DFT results

(010)-oriented orthorhombic CdPb₃SeTe₃ surface [Amm2, no. 38], 17.6 Å film / r2SCAN / ionization potential 4.75 eV
rhombohedral Bi₂Ag₃Rb₂Cs [R-3m, no. 166] / PET-MAD-S 1.6 (machine-learned potential) / formation energy per atom -0.34 eV atom⁻¹
tetragonal Sn₂ScZr₅ [I4/mmm, no. 139] / r2SCAN / average volume per atom 22.3 Å^3/atom
tetragonal CrHf₂Si₂ [P4/mbm, no. 127] / SevenNet-0 (machine-learned potential) (remark: without LO-TO splitting) / highest-frequency Γ mode without LO–TO splitting 471 1/cm